DFT results

| crystal | case | functional | remark | ²H C_Q [MHz] | EFG tensor asymmetry |
|---|---|---|---|---|---|
| underdense amorphous InGaZnO4 of density 4.75 g/cm³ | H atom (of a hydroxyl; nearest O at 0.971 and 2.50 Å; its O has Zn at 2.00 Å (which has 4 O), In at 2.33 Å (5 O), In at 2.48 Å (4 O)) at interstitial H (charge -1; as a hydroxyl; nearest metals Zn at 2.5 Å, In at 2.8 Å, Ga at 2.9 Å, In at 2.9 Å and Ga at 3.5 Å) | r²SCAN | such values missed their lab check, which had only other elements; a learned potential made the glass; it may ionize in a larger cell; metals trap two of the electrons, and in HSE06 such forms are almost never as stable as charge +1; includes a lasting rearrangement of the glass | 0.291 | 0.03 |